Simulation summary

One impact of a neutral 25 eV Ar atom on OH/Si(111) at full coverage, one OH per surface Si atom (incident along the normal, aimed at a point 0.1 Å from the highest Si atom, on a line that passes 0.70 Å from H 2.1 Å above the top and 0.18 Å from O 1.7 Å above the top, slab at 0 K, depths below the host's highest atom, negative above it) was studied in r2SCAN molecular dynamics (remark: one trajectory, not a mean), where its E<sub>k</sub>(slab) after 82.7 fs equals 10.55 eV, its E<sub>k</sub>(slab) after 123.3 fs equals 4.26 eV, its E<sub>k</sub>(slab) after 164 fs equals 4.98 eV, its E<sub>k</sub>(slab) after 205.1 fs equals 4.58 eV, its E<sub>k</sub>(slab) after 245.4 fs equals 4.55 eV and its E<sub>k</sub>(slab) after 286.1 fs equals 5.19 eV.